With r2SCAN on HSE06 geometries, we obtain for a vacancy of B next to a vacancy of N in BN [F-43m] (charge -1, spin 1/2, about Cs symmetry, nucleus: B with 4 N at 1.51 to 1.59 Å, 1.51 Å from the atom with the most spin) a ¹¹B quadrupolar coupling constant C<sub>Q</sub> of 0.52 MHz and a spin density integrated over the atom's Voronoi cell of -0.009 electrons.
With r2SCAN on HSE06 geometries, we obtain for B on C's site in 3C-SiC [F-43m] (3C polytype, charge +1, spin 1, about C3v symmetry, nucleus: B with 4 Si at 1.93 to 2.02 Å, part of the defect and with the most spin) (remark: the ground state is unsure) a ¹¹B quadrupolar coupling constant C<sub>Q</sub> of -1.87 MHz and a spin density integrated over the atom's Voronoi cell of 0.542 electrons.
With r2SCAN on HSE06 geometries, we obtain for the B<sub>Si</sub>-Au<sub>Si</sub> associate in diamond cubic elemental silicon [No. 227] (charge +1, spin 1/2, about C3v symmetry, nucleus: B with 3 Si at 2.06 Å and 1 Au at 2.23 Å, part of the defect and with the most spin) (remark: sensitive to the k-mesh) a ¹¹B quadrupolar coupling constant C<sub>Q</sub> of 0.64 MHz and a spin density integrated over the atom's Voronoi cell of 0.265 electrons.